First-principles data

Formula & Symmetry & Functional & Result \\
\hline
Y₂FeZn intermetallic & P4/mmm, tetragonal & DFT-r2SCAN & mean Bader basin volume (Y) 17.4 Å³; mean Bader basin volume (Fe) 26.4 Å³; mean Bader basin volume (Zn) 26.8 Å³ \\
Ba2NF & R-3m & DFT-r2SCAN & mean Bader basin volume (Ba) 27.1 Å³; mean Bader basin volume (N) 20.5 Å³; mean Bader basin volume (F) 17.1 Å³ \\
orthorhombic ZnSnN2 & Pna21 & DFT-r2SCAN & volume 13.5 Å³ per atom \\
Li2BeSiO4 & Pc & GW (G0W0@r2SCAN) & theoretical least direct gap 10.08 eV; quasiparticle weight at valence top 0.82; quasiparticle weight at conduction bottom 0.87 \\
Ti₂NbRu intermetallic & P4/mmm, tetragonal & DFT-r2SCAN & wavelength (dip in reflectance) 580 nm; reflectance (dip in reflectance) 54 % \\
TbGa3(BO3)4 & R32 & DFT-r2SCAN & mean Bader charge (Tb) 2.29 e; mean Bader charge (Ga) 2.09 e; mean Bader charge (B) 2.43 e; mean Bader charge (O) -1.52 e \\
BaSrGeSe₄ & P2₁/m, monoclinic & r2SCAN+rVV10 shifted to the HSE06 gap & theoretical onset above band gap 0.07 eV; onset of direct absorption at 10 per μm 3.43 eV; direct absorption at 589 nm 0.00 per μm; efficiency of an ideal solar cell 0.5 μm thick by direct absorption 11.1 % \\
TiNb₂Mo₃ intermetallic & Cmmm, orthorhombic & DFT-r2SCAN & bulk modulus 207 GPa \\
KScP₂Se₇ & C2, monoclinic & r2SCAN+rVV10 & theoretical band gap 1.67 eV \\
samarium iron oxide (Sm₃FeO₆) & Cmc2₁, orthorhombic & r2SCAN+U & Curie temperature without 4f moments 13 K; mean field temperature without 4f moments 19 K; Curie Weiss temperature without 4f moments 19 K; magnon bandwidth 3.5 meV; spin wave stiffness 7.7 meV Å²; exchange stiffness 0.11 pJ/m \\
V₄Ga₃Al intermetallic & Pm, monoclinic & DFT-r2SCAN & electrons per atom (filled shells, V 3d) 4.0; band centre from the Fermi level (filled shells, V 3d) -1.79 eV; electrons per atom (filled shells, Ga 4s) 1.1; band centre from the Fermi level (filled shells, Ga 4s) -7.34 eV; electrons per atom (filled shells, Ga 4p) 2.4; band centre from the Fermi level (filled shells, Ga 4p) -3.81 eV \\
bismuth titanium oxide (Bi₈Ti₄O₂₁) & C2, monoclinic & DFT-r2SCAN & electron density of states mass 4.3 m_e; effective density of conduction states at 300 K 2.3e+20 per cm³; distance to the next conduction band 0.00 eV; hole mass 5.2 m_e; hole density of states mass 7.0 m_e; effective density of valence states at 300 K 4.7e+20 per cm³ \\